First-principles data

When the neutral Ti vacancy (V_Ti) in 1T-TiS2 (under +1.5% of biaxial strain in the (0001) plane, 27-atom cell) is calculated with DFT-LDA (remark: doubtful: the cell, or its vacuum, may be too small for this result), the density of states N(E) averaged over approximately EF ± 0.4 eV is 0.284 states/eV per atom.
When the (010) surface of VPtNi in Imm2 (9.1 Å film) is calculated with DFT (PBE), the work function φ is 4.56 eV.